* orthorhombic Ca2MgS3 in Immm: PET-OMAD-S (machine-learned potential) (remark: without LO-TO splitting) highest phonon wavenumber at q = 0 (without LO–TO splitting) 277 cm⁻¹